Formula & Space group & Functional & Result \\
\hline
ordered Mg$_{2.5}$Zn$_{0.5}$Cu$_{2}$ & P4/mmm, tetragonal & DFT-r2SCAN & bulk modulus 72 GPa \\
Sr$_{8}$La & I4/mmm, tetragonal & DFT-r2SCAN & mean Bader basin volume (Sr) 47.3 Å³; mean Bader basin volume (La) 110.0 Å³ \\
SrCu$_{2}$Zn$_{4}$ & I4/mmm, tetragonal & DFT-r2SCAN & nearest neighbours (Zn–Zn) 2.54 Å; nearest neighbours (Cu–Cu) 2.56 Å; nearest neighbours (Sr–Zn) 2.91 Å \\
ZnMo2O7 & P21 & DFT-r2SCAN & electron mass (at 2° from the normal to the bc plane) 7.2 m_e; electron mass (along b) 8.8 m_e; electron mass (at 2° from c) 32 m_e \\